scalar-relativistic r2SCAN gives the S–Hf pair (neutral atoms, isolated) (most stable electronic state found) a highest occupied orbital energy (0.6 Å apart) of -6.07 eV, a highest occupied orbital energy (0.7 Å apart) of -4.86 eV, a highest occupied orbital energy (0.8 Å apart) of -3.68 eV, a highest occupied orbital energy (0.9 Å apart) of -4.09 eV, a highest occupied orbital energy (1 Å apart) of -3.06 eV and a highest occupied orbital energy (1.1 Å apart) of -4.16 eV. scalar-relativistic r2SCAN predicts that the Ti–W pair (neutral atoms, isolated) (most stable electronic state found) has a highest occupied orbital energy (0.3 Å apart) of -4.28 eV, a highest occupied orbital energy (0.35 Å apart) of -4.89 eV, a highest occupied orbital energy (0.4 Å apart) of -4.88 eV, a highest occupied orbital energy (0.45 Å apart) of -4.76 eV, a highest occupied orbital energy (0.5 Å apart) of -4.47 eV and a highest occupied orbital energy (0.6 Å apart) of -4.21 eV. scalar-relativistic r2SCAN gives an isolated pair of neutral Be and Cd atoms (lowest electronic state found) a highest occupied orbital energy (0.9 Å apart) of -4.42 eV, a highest occupied orbital energy (1 Å apart) of -4.40 eV, a highest occupied orbital energy (1.1 Å apart) of -4.38 eV, a highest occupied orbital energy (1.2 Å apart) of -4.34 eV, a highest occupied orbital energy (1.3 Å apart) of -4.27 eV and a highest occupied orbital energy (1.4 Å apart) of -4.18 eV. scalar-relativistic r2SCAN predicts that the Mn–Tl pair (neutral atoms, isolated) (most stable electronic state found) has a highest occupied orbital energy (0.7 Å apart) of -4.78 eV, a highest occupied orbital energy (0.8 Å apart) of -4.79 eV, a highest occupied orbital energy (0.9 Å apart) of -4.82 eV, a highest occupied orbital energy (1 Å apart) of -4.83 eV, a highest occupied orbital energy (1.1 Å apart) of -4.75 eV and a highest occupied orbital energy (1.2 Å apart) of -5.33 eV. scalar-relativistic r2SCAN predicts that the Nb–Tl pair (neutral atoms, isolated) (most stable electronic state found) has a highest occupied orbital energy (1.4 Å apart) of -4.23 eV, a highest occupied orbital energy (1.5 Å apart) of -4.05 eV, a highest occupied orbital energy (1.6 Å apart) of -3.91 eV, a highest occupied orbital energy (1.8 Å apart) of -3.70 eV, a highest occupied orbital energy (2 Å apart) of -3.98 eV and a highest occupied orbital energy (2.2 Å apart) of -3.82 eV. scalar-relativistic r2SCAN gives the Ne–As pair (neutral atoms, isolated) (most stable electronic state found) a highest occupied orbital energy (0.15 Å apart) of -3.86 eV, a highest occupied orbital energy (0.2 Å apart) of -3.72 eV, a highest occupied orbital energy (0.25 Å apart) of -2.56 eV, a highest occupied orbital energy (0.3 Å apart) of -2.81 eV, a highest occupied orbital energy (0.35 Å apart) of -3.44 eV and a highest occupied orbital energy (0.4 Å apart) of -4.50 eV. scalar-relativistic r2SCAN gives the Mg–Cd pair (neutral atoms, isolated) (most stable electronic state found) a highest occupied orbital energy (0.2 Å apart) of -7.44 eV, a highest occupied orbital energy (0.25 Å apart) of -7.47 eV, a highest occupied orbital energy (0.3 Å apart) of -7.38 eV, a highest occupied orbital energy (0.35 Å apart) of -6.74 eV, a highest occupied orbital energy (0.4 Å apart) of -5.63 eV and a highest occupied orbital energy (0.45 Å apart) of -5.91 eV. scalar-relativistic r2SCAN predicts that the O–F pair (neutral atoms, isolated) (most stable electronic state found) has a highest occupied orbital energy (0.3 Å apart) of -5.21 eV, a highest occupied orbital energy (0.35 Å apart) of -4.91 eV, a highest occupied orbital energy (0.4 Å apart) of -4.63 eV, a highest occupied orbital energy (0.45 Å apart) of -3.89 eV, a highest occupied orbital energy (0.5 Å apart) of -3.38 eV and a highest occupied orbital energy (0.6 Å apart) of -2.74 eV. scalar-relativistic r2SCAN gives the Mo–Os pair (neutral atoms, isolated) (most stable electronic state found) a highest occupied orbital energy (0.35 Å apart) of -2.78 eV, a highest occupied orbital energy (0.4 Å apart) of -3.02 eV, a highest occupied orbital energy (0.45 Å apart) of -3.22 eV, a highest occupied orbital energy (0.5 Å apart) of -3.39 eV, a highest occupied orbital energy (0.6 Å apart) of -2.38 eV and a highest occupied orbital energy (0.7 Å apart) of -3.79 eV. scalar-relativistic r2SCAN gives the Ti–Sn pair (neutral atoms, isolated) (most stable electronic state found) a highest occupied orbital energy (1.2 Å apart) of -4.05 eV, a highest occupied orbital energy (1.3 Å apart) of -3.68 eV, a highest occupied orbital energy (1.4 Å apart) of -4.14 eV, a highest occupied orbital energy (1.5 Å apart) of -4.12 eV, a highest occupied orbital energy (1.6 Å apart) of -4.13 eV and a highest occupied orbital energy (1.8 Å apart) of -4.13 eV. scalar-relativistic r2SCAN predicts that an isolated pair of neutral Cu and Pd atoms (lowest electronic state found) has a highest occupied orbital energy (0.7 Å apart) of -5.07 eV, a highest occupied orbital energy (0.8 Å apart) of -5.06 eV, a highest occupied orbital energy (0.9 Å apart) of -4.86 eV, a highest occupied orbital energy (1 Å apart) of -4.57 eV, a highest occupied orbital energy (1.1 Å apart) of -4.34 eV and a highest occupied orbital energy (1.2 Å apart) of -4.17 eV. scalar-relativistic r2SCAN gives the Be–C pair (neutral atoms, isolated) (most stable electronic state found) a highest occupied orbital energy (0.05 Å apart) of -13.89 eV, a highest occupied orbital energy (0.07 Å apart) of -13.57 eV, a highest occupied orbital energy (0.1 Å apart) of -12.97 eV, a highest occupied orbital energy (0.125 Å apart) of -12.55 eV, a highest occupied orbital energy (0.15 Å apart) of -12.26 eV and a highest occupied orbital energy (0.2 Å apart) of -11.98 eV. scalar-relativistic r2SCAN predicts that the Sc–Ru pair (neutral atoms, isolated) (most stable electronic state found) has a highest occupied orbital energy (0.25 Å apart) of -6.38 eV, a highest occupied orbital energy (0.3 Å apart) of -6.65 eV, a highest occupied orbital energy (0.35 Å apart) of -5.51 eV, a highest occupied orbital energy (0.4 Å apart) of -5.77 eV, a highest occupied orbital energy (0.45 Å apart) of -3.94 eV and a highest occupied orbital energy (0.5 Å apart) of -1.61 eV. scalar-relativistic r2SCAN gives the O–Ga pair (neutral atoms, isolated) (most stable electronic state found) a highest occupied orbital energy (0.125 Å apart) of -2.44 eV, a highest occupied orbital energy (0.15 Å apart) of -2.39 eV, a highest occupied orbital energy (0.2 Å apart) of -1.54 eV, a highest occupied orbital energy (0.25 Å apart) of -1.80 eV, a highest occupied orbital energy (0.3 Å apart) of -2.03 eV and a highest occupied orbital energy (0.35 Å apart) of -3.11 eV. scalar-relativistic r2SCAN predicts that the Nb–Ru pair (neutral atoms, isolated) (most stable electronic state found) has a highest occupied orbital energy (0.3 Å apart) of -4.16 eV, a highest occupied orbital energy (0.35 Å apart) of -2.97 eV, a highest occupied orbital energy (0.4 Å apart) of -3.09 eV, a highest occupied orbital energy (0.45 Å apart) of -3.18 eV, a highest occupied orbital energy (0.5 Å apart) of -3.85 eV and a highest occupied orbital energy (0.6 Å apart) of -3.66 eV. scalar-relativistic r2SCAN gives the Mn–Kr pair (neutral atoms, isolated) (most stable electronic state found) a highest occupied orbital energy (3.25 Å apart) of -4.26 eV, a highest occupied orbital energy (3.5 Å apart) of -4.38 eV and a highest occupied orbital energy (3.75 Å apart) of -4.46 eV.